Computed values

* β-SiC, Ga(Si), spin-polarized, total moment 1 μB at charge state 0 and 0 μB at charge state -1: DD-r2SCAN (remark: such barriers missed their lab check, and real ones can be far lower) classical activation energy for electron capture at charge 0, from the CC diagram 1.27 eV
* O interstitial in amorphous In-Ga-Zn-O (In:Ga:Zn = 2:3:1): HSE06 (relaxed in HSE06) (remark: a learned potential made the glass; not checked against measurements; it may sooner change its charge at some sites; a lower hop is often missed) standard deviation over sites of the lowest single-hop barrier (charge -2, the spare oxide ion moves on) 0.29 eV
* HfO2 [Pca2_1], (F(O)–N(O)) defect complex, charge -1, spin 1/2, on the O site with 3 Hf at a mean 2.10 Å and the O site with 4 Hf at a mean 2.18 Å, about C1 symmetry, nucleus: Hf with 7 O at 2.06 to 2.20 Å, 3.3 Å from the atom with the most spin: r2SCAN on HSE06 geometries (remark: this charge is never the stable one; the electron may be partly the host's own) local spin population from Voronoi analysis 0.071 electrons
* a-GaZnO (Ga:Zn = 2:1), O atom (of a hydroxyl; neighbours Zn at 2.03 Å (which has 4 O), Ga at 2.09 Å (5 O), Zn at 2.09 Å (4 O); H at 0.973 Å; 0.97 Å from the defect) at interstitial H (charge +1; as a hydroxyl; nearest metals Ga at 2.3 Å, Zn at 2.5 Å, Zn at 2.5 Å, Ga at 2.9 Å and Ga at 3.1 Å): DFT (r2SCAN) (remark: such values missed their lab check; a learned potential made the glass) ¹⁷O QCC (C_Q) -5.13 MHz, EFG asymmetry parameter η 0.52
* CuAu-I ordered InGaAs2 [P-4m2], (Be(Ga)–Si(In)) defect complex, In and Ga in alternate (001) planes (the real alloy is mostly random), charge 0, C1 symmetry, local vibrational mode: the 2nd highest of 6: PBEsol at r2SCAN's lattice ω_harm (64-site cell, 1 k-point) 426 cm⁻¹
* the reaction TiF4* + H* → TiF3* + HF* on Si/Ti-terminated C54-TiSi2(131) (axes a < b < c): harmonic transition-state theory on optB88-vdW//rev-vdW-DF2 (remark: the same calculation in rev-vdW-DF2 missed its lab check on barriers; the saddle is only one stage's, and another may be higher; DFT didn't follow the whole path) common logarithm of the rate constant of the forward reaction in s⁻¹ per site, at 200 °C and unit coverages -0.1, common logarithm of the rate constant of the forward reaction in s⁻¹ per site, at 300 °C and unit coverages 2.4, common logarithm of the rate constant of the forward reaction in s⁻¹ per site, at 400 °C and unit coverages 4.2, common logarithm of the rate constant of the back reaction in s⁻¹ per site, at 300 °C and unit coverages 7.9
* ferroelectric orthorhombic HfO2 (space group Pca21) with 3.12% of the anion sites occupied by S, fully relaxed Hf32O62S2 supercell: r2SCAN+rVV10 effective coordination number of Hf 6.7, average length of bonds to Hf 2.140 Å, effective coordination number of O 3.4, average length of bonds to O 2.135 Å, effective coordination number of S 3.3, average length of bonds to S 2.459 Å
* a-InGaZnO (In:Ga:Zn = 3:2:1), Ga atom (neighbours O at 1.85, 1.88 and 1.89 Å; H at 1.64 Å; nearest metal Zn at 3.03 Å; 1.64 Å from the defect) at an O vacancy holding one H (charge +1; as H on metal; the missing O was bonded to 1 Ga and 3 Zn; nearest metals Ga at 1.8 Å, Zn at 2.1 Å, Zn at 2.4 Å, Zn at 2.5 Å and In at 3.2 Å): DFT (r2SCAN) (remark: not checked against measurements; a learned potential made the glass; without the cell's charged background, about 0.2 eV higher per unit of positive charge; with the core hole its sign may differ) Ga 1s BE shift (initial state only) vs. mean Ga BE of the defect-free film 0.29 eV, initial-state Ga 1s core-level shift (CLS) from the same atom's binding energy in the pristine structure 0.34 eV
* pristine m-ZrO2(001), ordered monolayer of the carboxylic acid C19H38O2 (R-COOH → RCOO* + H*, R = octadecyl, H* on a surface anion): rev-vdW-DF2 (remark: this kind of calculation missed its lab check; at one density or more, includes a rearrangement of the surface) more stable of the coverages 2.48 and 3.73 by energy per molecule 2.48 molecules/nm²
* bare TiN (100) substrate, Co atom (bonded to 3 C and H, and to N of the surface) of intact adsorbed CoCp(CO)2, adsorption density 0.86 nm⁻²: PBEsol ΔSCF on r2SCAN+rVV10 geometries (remark: its lab check passed, but had no case like this; partly dissociated, with a bond stretched by over 18%; its calibration, in a metal, may not carry over; less sure for a transition metal in a compound) Co 2p3/2 binding energy (referenced to the Fermi level, calibrated to one measured line) 779.29 eV
* SiH2CH3 adsorbed on Co/Si-terminated CoSi(100) precovered with 13.7 Si per nm², 1.17 nm² cell: rev-vdW-DF2 net QTAIM charge on the adsorbate 0.15 e, Δφ on adsorption -0.14 eV, highest harmonic vibrational frequency of the adsorbate 3023 cm⁻¹
* bare (0001)-oriented β-Si3N4 surface, N atom (in C6H18N3Ti; bonded to 2 C and Ti, and to Si of the surface; one of 2 alike) of reacted Ti(NMe2)4 (split into C6H18N3Ti (on N and Si) and C2H6N (on Si)), adsorption density 0.67 nm⁻²: r2SCAN ΔSCF on r2SCAN+rVV10 geometries (remark: its lab check passed, but had no case like this; the surface is metastable, as it has a lower form; other products may be lower) BE(N 1s) relative to E_vac of the surface prior to adsorption (single-line experimental calibration) 404.47 eV, E_B(N 1s) − E_B(substrate N 1s) 1.83 eV, initial-state component of the N 1s binding energy shift with respect to the substrate line 1.72 eV, N 1s core-level shift from the substrate line (final-state part only) 0.11 eV
* inward transport of phosphorus atoms at the (10-10)-oriented ruthenium surface, 1.4 phosphorus atoms per square nanometre, from its most stable site on the surface to its most stable site 2.15 to 4.3 Å down: RPBE on rescaled rev-vdW-DF2 geometries (remark: not checked against measurements; the saddle leads to a state with a displaced host atom) overall activation barrier E_a (not ZPE-corrected) 5.21 eV
* amorphous InGaZnO4 with 6.9 OH/nm², band of the O-H stretch of weakly hydrogen-bonded OH bonded to Ga (one mode per cell) at the reacting site before the step O-H* + AlMe3 → O-AlMe2* + CH4, supercell cross-section 1.2 nm²: r2SCAN+rVV10 (remark: such values missed their lab check in r2SCAN+rVV10; one small patch, and a learned potential made the glass; rough for a hydrogen-bonded group) ν_anh (Morse estimate) 3491 cm⁻¹
* reaction MoCp(CO)2(NO)* → MoCp(CO)2* + NO* on Mo(110) precovered with 6.8 O per nm², cell cross-section 1.75 nm^2: r2SCAN+rVV10//rev-vdW-DF2 (remark: the same calculation in rev-vdW-DF2 missed its lab check on clean surfaces' barriers; only an estimate, as no saddle converged) E_TS relative to the gas-phase reactant -5.14 eV, TS energy shift, covered minus clean surface, gas-referenced 1.12 eV
* GaN [P6_3mc], Sn substituting for Ga at an undissociated basal screw dislocation, Burgers vector 1/3⟨11-20⟩, line along ⟨11-20⟩, core structure: shuffle set, in the middle of a six-membered ring, one defect per 12.7 Å of line: HSE06 on r2SCAN geometries (remark: the same calculation in r2SCAN missed its lab check in Si) dislocation binding energy for a Fermi level 0.16 eV above the valence band maximum, positive if attractive 0.53 eV, dislocation binding energy for a Fermi level 2.98 eV above the valence band maximum, positive if attractive 0.53 eV
* uncoated RuAl(110) substrate, ordered monolayer of the phosphonic acid C18H39O3P (R-PO(OH)2 → RPO3H* + ½ H2, R = octadecyl), 2-molecule cell, 3.19 molecules/nm²: rev-vdW-DF2 (remark: this kind of calculation missed its lab check; r2SCAN+rVV10's magnetism here may be an artefact; such changes were mostly too negative) work-function modification Δϕ due to the coating -1.54 eV
* one Ne atom on free-standing monolayer 1H-MoS2 with a vacancy of one Mo and all its six S neighbours, activated complex for permeation: r2SCAN+rVV10 host-sheet strain energy E_strain 0.03 eV, total m_spin 6 μB
* bare SrO-terminated tetragonal SrTiO3(001) after adsorption of 14.9 HCl per nm², 1.21 nm^2 surface supercell: r2SCAN+rVV10 (remark: a lower structure may exist; a rebuilt layer, which a real surface needn't reach; from a provisional projection) mean ICOHP for H-O pairs where the added H binds to 1 O -8.90 eV, ICOBI-derived mean bond order of H–O bonds formed by added H having 1 O in the first coordination shell 0.71
* diamond cubic Si, (Ga(Si)–Cr(i)) defect complex, charge 0, spin 5/2, about C3v symmetry, nucleus: Si with 4 Si at 2.35 to 2.36 Å, 4.55 Å from the atom with the most spin, mean of 3 alike: PBEsol on HSE06 geometries (remark: the isotropic part lacks core polarization) isotropic hyperfine constant a(²⁹Si) -3.81 MHz, anisotropic part b of the silicon-29 hyperfine interaction (where A∥ = a + 2b) -0.14 MHz
* H2* → 2 H* on MeCp-precovered Rh(211) (2.2 MeCp nm⁻²), cell cross-section 1.78 nm^2: optB88-vdW//rev-vdW-DF2 (remark: the same calculation in rev-vdW-DF2 missed its lab check on clean surfaces' barriers; no saddle, as the path falls straight to the products) proposed-path E_max relative to infinitely separated product adsorbates 0.62 eV
* C [Fd-3m], (Ge(C)–Mg(C)) defect complex, lowest-energy configuration for each charge state: DFT (r2SCAN) minimum principal component of the elastic dipole tensor, charge state -1, Fermi level at the valence band maximum (positive for expansion) 38.1 eV, middle eigenvalue of the elastic dipole tensor, charge state -1, E_F at the valence band maximum (positive for lattice expansion) 62.2 eV, maximum eigenvalue of the elastic dipole tensor P_ij for q = -1 and E_F = E_VBM (positive = expansive) 63.4 eV
* 2D NbOF2 (monolayer, NbOI2 prototype), polar initial guess, then relaxed: DFT (LDA) (remark: not checked against measurements; rough, as the gap is nearly or fully closed; it has no polar well; another form is lower than the polar one) thickness measured from the bottom atomic plane to the top atomic plane 3.11 Å, dimerization of the metal atoms, long minus short metal–metal separation across the halogen bridges 0.521 Å
* RuO2 [P4_2/mnm], V_Ru–P complex, relative to the defect-free crystal, P adjacent to 6 O, PH3 as P source and H2 as by-product, pure Ru as reservoir for the removed Ru: PBEsol on rescaled r2SCAN geometries (remark: not checked against measurements; run without spin, though r2SCAN would give the crystal moments) E_sol (no ZPE) -2.05 eV, energy of solution corrected for zero-point vibrations using r2SCAN frequencies -2.21 eV
* layer of F adatoms on Al-terminated NiAl(100), fluorine coverage 10.6 nm⁻²: rev-vdW-DF2 (remark: this method missed its lab check on pure metals; the clean slab may be magnetic; metastable, as a structure with a displaced host atom lies lower) reaction energy per F atom for HF(g) → F* + ½ H2(g), negative if exothermic -2.02 eV
* zinc-blende AlAs [F-43m], vacancy of Al, net spin 2 μB at charge +1 and 3 μB at charge 0, in a metastable form at charge +1: HISS (remark: the same atoms are lower as another defect; may be a broken-symmetry spin state; the spin is unsure; such values missed their lab check) energy released on relaxing charge state +1 from the equilibrium geometry of charge state 0 to its own 0.26 eV, S (q = +1, from the q = 0 geometry) 20, accepting-mode phonon energy ħΩ for charge state +1, along the +1/0 configuration coordinate 12 meV, energy released on relaxing charge state 0 from the equilibrium geometry of charge state +1 to its own 0.27 eV, S (q = 0, from the q = +1 geometry) 21, accepting-mode phonon energy ħΩ for charge state 0, along the +1/0 configuration coordinate 11 meV
* reaction SiF3-SiH2OH + H2O (Si-Si cleavage, aqueous, Si cluster model), in neat water with 3 additional explicit waters, associative route: r2SCAN-D4/SMD//B3LYP-D4 (remark: this method missed its lab check; the change with temperature is unreliable) log10 of the pseudo-first-order Eyring rate constant per bond in s⁻¹ at 80 °C in pure water -1.6, log10 of the pseudo-first-order Eyring rate constant per bond in s⁻¹ at 160 °C in pure water -0.4
* a-InGaZnO (In:Ga:Zn = 4:1:1), O atom (bonded to 3 In; 3.15 Å from the defect) at an O vacancy (charge +2; the missing O was bonded to 4 In; nearest metals In at 2.2 Å, In at 2.5 Å, In at 2.5 Å, In at 2.6 Å and In at 3.1 Å): LAK on r2SCAN geometries (remark: such values missed their lab check; a learned potential made the glass) ¹⁷O QCC (C_Q) 4.01 MHz
* a shorted capacitor of polar (Pca21) HfO2 (001) between O-ended RuO2(100) electrodes, 8 cation planes thick, rutile RuO2 strained to fit the film, abrupt single-domain model, polarization counted from cubic fluorite, polarized from bottom to top, with one O moved from the film's outermost layer into the electrode at the bottom interface, one per 79 Å², neutral cell, planes counted from the interface that the polarization points away from: r2SCAN+rVV10 (remark: not checked against measurements; an electrode reconstructed) Bader charge averaged over the cations in cation plane 7 2.65 e, Bader charge averaged over the cations in cation plane 8 2.61 e
* OsSi [Pm-3m], free-standing 2.91 nm thick (110) film, 14 atomic layers: PBEsol on rescaled r2SCAN geometries DOS at E_F 0.281 states/(eV atom)
* aqueous cleavage of the Sb-O bond of Sb(OH)2-OSb(OH)2 (a cluster model of the native oxide of a III-V compound of Sb) by acid hydrolysis with H3O⁺, plus 3 explicit H2O, etchant conc. 1 M, proceeding associatively: ωB97M-V/SMD//B3LYP-D4 (remark: this method missed its lab check; probably too high, as the hydronium must stay beside the bond) complexation free energy at 25 °C (reactant complex minus separated reactants) 18.3 kJ mol⁻¹
* R3m InGaZnO4 with 11.1% of the In atoms replaced by V (1.4×10²¹ cm⁻³), Ga and Zn each in their own layers, supercell of neutral dopants, lattice constants from undoped r2SCAN, m dopant site: DFT (r2SCAN) (remark: not checked against measurements; the cell's shape limits the site symmetry; another form is close in energy, and other methods may prefer it; the relaxation didn't fully converge) average bond length around V 2.078 Å, smallest first-neighbour distance around vanadium 2.067 Å, max. V NN distance 2.093 Å, V off-center displacement 0.02 Å, average first-nearest-neighbor (1NN) distance at the host site prior to substitution 2.188 Å